Q: What does rigid-ion Morse (force field) give for Sn2GeSiO8 (space group Cmmm, no. 65) (+2.4% uniaxial strain along [001], other dimensions held)?
A: The energy relative to the unstrained cell is 8.115 meV/atom and the uniaxial stress, positive in tension is 10.19 GPa.

Q: What does Vashishta (force field) give for zinc-blende InP (space group F-43m, no. 216) (+3% biaxial strain in the (001) plane)?
A: The energy relative to the unstrained cell is 12.32 meV/atom and the mean in-plane stress, positive in tension is 2.315 GPa.

Task: estimate the CHGNet 0.3.0 (machine-learned potential) result for Sc3InN4 (space group R-3m, no. 166) (+1.5% uniaxial strain along [1-100]).
Answer: energy relative to the unstrained cell 1.457 meV/atom and uniaxial stress, positive in tension 2.651 GPa

Q: What does PET-MAD-S 1.6 (machine-learned potential) give for a 2D slab of In3Al2GaSe4Te2 (+0.75% uniaxial strain along a shortest lattice vector)?
A: The energy relative to the unstrained cell is 0.369 meV/atom and the uniaxial stress, positive in tension is 0.430 N/m.